{"compound": "Li2Si6O13", "space_group": "P-1", "method": "r2SCAN+rVV10", "lowest optical phonon frequency ω_opt(Γ) [cm^-1]": 41, "highest zone-centre phonon wavenumber with the longitudinal-optical (LO) correction [cm^-1]": 1229}
{"compound": "AgBiI4", "space_group": "Imma", "method": "r2SCAN+rVV10", "lowest optical phonon frequency ω_opt(Γ) [cm^-1]": 22, "highest zone-centre phonon wavenumber with the longitudinal-optical (LO) correction [cm^-1]": 145, "mean infrared-active phonon frequency [cm^-1]": 48}
{"compound": "AlSb2S4Cl", "space_group": "C2/m", "method": "r2SCAN+rVV10", "lowest optical phonon frequency ω_opt(Γ) [cm^-1]": 55, "highest zone-centre phonon wavenumber with the longitudinal-optical (LO) correction [cm^-1]": 385, "mean infrared-active phonon frequency [cm^-1]": 98}
{"compound": "K5Ti3O6F5", "space_group": "P21/m", "method": "r2SCAN+rVV10", "lowest optical phonon frequency ω_opt(Γ) [cm^-1]": 37, "highest zone-centre phonon wavenumber with the longitudinal-optical (LO) correction [cm^-1]": 911}
{"compound": "Bi2O3", "space_group": "P-421c", "method": "r2SCAN+rVV10", "lowest optical phonon frequency ω_opt(Γ) [cm^-1]": 29, "highest zone-centre phonon wavenumber with the longitudinal-optical (LO) correction [cm^-1]": 649}
{"compound": "KBaP", "space_group": "P-62m", "method": "r2SCAN+rVV10", "lowest optical phonon frequency ω_opt(Γ) [cm^-1]": 51, "highest zone-centre phonon wavenumber with the longitudinal-optical (LO) correction [cm^-1]": 257, "mean infrared-active phonon frequency [cm^-1]": 76}
{"compound": "KNa2PO4", "space_group": "P-1", "method": "r2SCAN+rVV10", "lowest optical phonon frequency ω_opt(Γ) [cm^-1]": 54, "highest zone-centre phonon wavenumber with the longitudinal-optical (LO) correction [cm^-1]": 1143}
{"compound": "ScSeI", "space_group": "Pmmn", "method": "r2SCAN+D4", "lowest optical phonon frequency ω_opt(Γ) [cm^-1]": 52, "highest zone-centre phonon wavenumber with the longitudinal-optical (LO) correction [cm^-1]": 308}
{"compound": "KAsF6", "space_group": "R-3", "method": "r2SCAN+rVV10", "lowest optical phonon frequency ω_opt(Γ) [cm^-1]": 60, "highest zone-centre phonon wavenumber with the longitudinal-optical (LO) correction [cm^-1]": 743}
{"compound": "Rb2CdCl2F2", "space_group": "I4/mmm", "method": "r2SCAN+rVV10", "lowest optical phonon frequency ω_opt(Γ) [cm^-1]": 57, "highest zone-centre phonon wavenumber with the longitudinal-optical (LO) correction [cm^-1]": 375}
{"compound": "CsLi2BaCl5", "space_group": "P4/mmm", "method": "r2SCAN+rVV10", "lowest optical phonon frequency ω_opt(Γ) [cm^-1]": 45, "highest zone-centre phonon wavenumber with the longitudinal-optical (LO) correction [cm^-1]": 417, "mean infrared-active phonon frequency [cm^-1]": 100}
{"compound": "Sb3AsO6", "space_group": "P1", "method": "r2SCAN+rVV10", "lowest optical phonon frequency ω_opt(Γ) [cm^-1]": 58, "highest zone-centre phonon wavenumber with the longitudinal-optical (LO) correction [cm^-1]": 813}